1. TaSi2C2Sn (P3m1, no. 156): DFT (r2SCAN) cell volume per atom 14 Å3/atom